Task: estimate the DFT (LDA) result for Sn substituting for In in Zr5InPb3 in P63/mcm (1 in 4).
Answer: density of electronic states g(E) within roughly 0.4 eV on either side of the Fermi level 0.684 states/eV per atom

Task: estimate the DFT (PBEsol) result for Cu₃NiAl₄ in #123.
Answer: K_0 143 GPa

Q: What does BEEF-vdW give for Hf2ZrRh in P4/mmm?
A: The density of electronic states g(E) within roughly 0.4 eV on either side of the Fermi level is 1.005 states/eV per atom.

Q: What does MACE-MPA-0 (machine-learned potential) give for the SrNiSi₃(100) surface in #107 (d_slab = 8.3 Å)?
A: The E_surf is 0.93 J/m^2.

Q: What does r2SCAN+D3(BJ)-ATM give for a two-dimensional crystal of CdI₂ in #166 (N = 2 layers)?
A: The CBM effective mass is 0.46 m_0.

Q: What does DFT (LDA) give for a Zn_Al center (site 1 of 5) in GaAl₅P₄As₂ in #156 (dopant: Zn, 20%)?
A: The theoretical occupied-unoccupied gap is 0.000 eV.

Task: estimate the DFT (PBEsol) result for Nb₂WSiGe₅ in #5.
Answer: density of electronic states g(E) within roughly 0.4 eV on either side of the Fermi level 0.348 states/eV per atom, G_H 126.6 GPa, isotropic Young's modulus in the Voigt–Reuss–Hill (VRH) scheme 305.5 GPa, maximum zone-centre phonon frequency ω_max of the modelled cell 371.6 1/cm, alloy formation enthalpy from the C222 parent compounds Nb₂WSi₆ and Nb₂WGe₆ 9.979 meV per atom and Voigt-Reuss-Hill Poisson ratio ν_VRH 0.207

Task: estimate the DFT (r2SCAN) result for V2MoMn in Fm-3m.
Answer: density of electronic states g(E) within roughly 0.4 eV on either side of the Fermi level 0.618 states/eV per atom

Task: estimate the DFT (PBEsol) result for PbGeN₆Br₂ in #6.
Answer: CBM effective mass 0.55 m_0

Q: What does DFT (PBEsol) give for Ta substituting for Hf (12-fold site) in Hf6VAs2 in P31m (1 in 18)?
A: The density of electronic states g(E) within roughly 0.4 eV on either side of the Fermi level is 0.744 states/eV per atom.

Task: estimate the hybrid DFT (HSE06) result for the Mg₂ScPd₂(112̄0) surface in #164 (d_slab = 9.0 Å).
Answer: E_vac − E_F 3.69 eV

Q: What does PET-MAD-S 1.6 (machine-learned potential) give for Fr₂PdH₆ in #225?
A: The G_H is 4.07 GPa, the isotropic Young's modulus in the Voigt–Reuss–Hill (VRH) scheme is 10.59 GPa, the elastic tensor component C11 is 17.73 GPa, the elastic tensor component C12 is 4.54 GPa, the elastic tensor component C44 is 2.91 GPa and the Voigt-Reuss-Hill Poisson ratio ν_VRH is 0.302.